Calculated properties

Fe$_2$Ge$_3$ (iron germanide) [P$\bar{4}$c2] by HISS → computed widest gap near the Fermi level 0.765 eV, computed gap between filled and empty levels 0.765 eV
ScIn$_2$Ga$_3$N$_6$ (scandium indium gallium nitride) [Cm] by DFT (PBEsol) → computed widest gap near the Fermi level 1.081 eV, computed gap between filled and empty levels 1.081 eV
Ba2CaCr2O6 [I4/mmm], neutral Cr vacancy, 44-atom cell by HISS (remark: doubtful) → computed widest gap near the Fermi level 1.704 eV
Cd$_7$HgSe$_7$Te [P3m1], neutral Hg on the Se site (site 6 of 7), 48-atom supercell by HSE06 hybrid DFT → computed widest gap near the Fermi level 0.711 eV, computed gap between filled and empty levels 0.000 eV
BeV$_2$O$_6$ (beryllium vanadium oxide) [C2], neutral O vacancy (site 1 of 3), 36-atom supercell by HSE06 hybrid DFT → computed widest gap near the Fermi level 2.367 eV, computed gap between filled and empty levels 2.367 eV, net spin moment of the cell 2 μB
Mg$_2$GeO$_4$ [Fddd], neutral Ge vacancy, 28-atom supercell by HSE06 hybrid DFT → computed widest gap near the Fermi level 1.534 eV, computed gap between filled and empty levels 0.401 eV, net spin moment of the cell 4 μB, largest spin moment on one atom 0.932 μB [experiment: Mg2GeO4 (spinel, Fd-3m): optical gap 5.1 eV (film, spectroscopic ellipsometry)]
Cs2NbOCl5 [I4mm] by rMS-RPBEl → computed widest gap near the Fermi level 2.462 eV, computed gap between filled and empty levels 2.462 eV
KAuH3 [I4/mmm], Zn substituting for Au (4-fold site), 1 in 8 by DFT (PBEsol) (remark: doubtful) → computed widest gap near the Fermi level 0.827 eV